Calculated properties

- amorphous indium gallium zinc oxide with an atomic ratio of In:Ga:Zn = 4:1:1, O atom (bonded to 2 In and 1 Zn; 3.11 Å from the defect) at an O vacancy (charge +2; the missing O was bonded to 2 In and 2 Zn; nearest metals In at 2.0 Å, Zn at 2.4 Å, In at 2.7 Å, Zn at 2.8 Å and In at 3.4 Å): LAK on r²SCAN geometries (remark: such values missed their lab check; a learned potential made the glass; includes a lasting rearrangement of the glass) oxygen-17 quadrupolar coupling C_Q 6.39 MHz
- amorphous indium gallium zinc oxide with an atomic ratio of In:Ga:Zn = 3:1:2, O atom (bonded to 3 In; 3.27 Å from the defect) at an O vacancy holding two H (charge 0; as two H on metals; the missing O was bonded to 4 In; nearest metals In at 1.9 Å, In at 2.2 Å, In at 2.4 Å, In at 2.4 Å and Ga at 3.4 Å): HSE06 on r²SCAN geometries (remark: such values missed their lab check; a learned potential made the glass) oxygen-17 quadrupolar coupling C_Q 6.18 MHz
- amorphous indium gallium zinc oxide with an atomic ratio of In:Ga:Zn = 1:1:4, O atom (bonded to 2 In, 1 Ga and 1 Zn; 3.92 Å from the defect) at an O vacancy holding one H (charge -1; as H on metal; the missing O was bonded to 1 Ga and 2 Zn; nearest metals Ga at 1.9 Å, Zn at 2.0 Å, Zn at 2.5 Å, Zn at 3.5 Å and Zn at 3.6 Å): r²SCAN (remark: such values missed their lab check; a learned potential made the glass; metals trap two of the electrons, and in HSE06 such forms are almost never as stable as charge +1; includes a lasting rearrangement of the glass) oxygen-17 quadrupolar coupling C_Q 3.24 MHz, electric field gradient asymmetry parameter 0.55
- amorphous InZnO_x (In/Zn = 2/1), O atom (bonded to 3 In and 1 Zn; 3.23 Å from the defect) at an O vacancy holding two H (charge +2; as one H on metal and a hydroxyl; the missing O was bonded to 4 In; nearest metals In at 2.1 Å, In at 2.2 Å, In at 2.7 Å, In at 3.1 Å and In at 3.5 Å): r²SCAN (remark: such values missed their lab check; a learned potential made the glass) oxygen-17 quadrupolar coupling C_Q -0.96 MHz, electric field gradient asymmetry parameter 0.48
- amorphous InGaZnO<sub>4</sub> generated with a cooling rate of 270 K/ps, O atom (bonded to 3 Ga; 3.02 Å from the defect) at an O vacancy holding one H (charge +1; as H on metal; the missing O was bonded to 2 In and 1 Ga; nearest metals Ga at 1.5 Å, In at 2.2 Å, In at 2.7 Å, Ga at 3.5 Å and Ga at 3.6 Å): LAK on r²SCAN geometries (remark: such values missed their lab check; a learned potential made the glass) oxygen-17 quadrupolar coupling C_Q 6.58 MHz
- amorphous GaZnO_x (Ga/Zn = 1/1), O atom (bonded to 1 Ga and 3 Zn; 3.82 Å from the defect) at interstitial H (charge -1; as a hydroxyl; nearest metals Ga at 2.3 Å, Zn at 2.5 Å, Zn at 2.8 Å, Zn at 2.9 Å and Zn at 3.0 Å): LAK on r²SCAN geometries (remark: such values missed their lab check; a learned potential made the glass; metals trap two of the electrons, and in HSE06 such forms are almost never as stable as charge +1; includes a lasting rearrangement of the glass; the sign means little, as η is near 1) oxygen-17 quadrupolar coupling C_Q -3.00 MHz
- amorphous In-Ga-Zn oxide (In:Ga:Zn = 2:1:1), O atom (bonded to 2 In and 1 Zn; to 3 In and 1 Zn without the defect; 2.18 Å from the defect) at interstitial H (charge +1; as a hydroxyl; nearest metals Zn at 2.5 Å, In at 2.7 Å, In at 2.8 Å, In at 3.2 Å and In at 3.2 Å): r²SCAN (remark: such values missed their lab check; a learned potential made the glass) oxygen-17 quadrupolar coupling C_Q 2.67 MHz, electric field gradient asymmetry parameter 0.77
- amorphous indium gallium zinc oxide with an atomic ratio of In:Ga:Zn = 2:1:2, O atom (bonded to 2 In and 2 Ga; 2.88 Å from the defect) at an O vacancy holding one H (charge +1; as H on metal; the missing O was bonded to 1 In, 1 Ga and 2 Zn; nearest metals Zn at 2.0 Å, Zn at 2.0 Å, Ga at 2.2 Å, In at 2.9 Å and Zn at 3.1 Å): r²SCAN (remark: such values missed their lab check; a learned potential made the glass; includes a lasting rearrangement of the glass) oxygen-17 quadrupolar coupling C_Q -2.74 MHz, electric field gradient asymmetry parameter 0.30
- amorphous InZnO_x (In/Zn = 1/3), O atom (bonded to 2 In and 2 Zn; 3.24 Å from the defect) at an O vacancy (charge 0; the missing O was bonded to 2 In and 2 Zn; nearest metals Zn at 1.5 Å, In at 1.9 Å, In at 2.4 Å, Zn at 2.6 Å and Zn at 3.0 Å): r²SCAN (remark: such values missed their lab check; a learned potential made the glass; it may ionize in a larger cell; includes a lasting rearrangement of the glass) oxygen-17 quadrupolar coupling C_Q 1.19 MHz, electric field gradient asymmetry parameter 0.69
- amorphous In-Ga oxide (In:Ga = 1:1), O atom (bonded to 2 In and 1 Ga at 1.80 to 2.16 Å), defect-free, quenched sample 4: r²SCAN (remark: such values missed their lab check; a learned potential made the glass) oxygen-17 quadrupolar coupling C_Q 4.50 MHz, electric field gradient asymmetry parameter 0.82
- amorphous indium gallium zinc oxide with an atomic ratio of In:Ga:Zn = 10:1:1, O atom (bonded to 4 In at 2.12 to 2.52 Å), sample 4, generated by quenching, no defect introduced: r²SCAN (remark: such values missed their lab check; a learned potential made the glass) oxygen-17 quadrupolar coupling C_Q 1.23 MHz, electric field gradient asymmetry parameter 0.22
- amorphous Ga-Zn oxide (Ga:Zn = 1:5), O atom (bonded to 4 Zn at 1.92 to 2.15 Å), defect-free, quenched sample 1: LAK on r²SCAN geometries (remark: such values missed their lab check; a learned potential made the glass) oxygen-17 quadrupolar coupling C_Q 2.79 MHz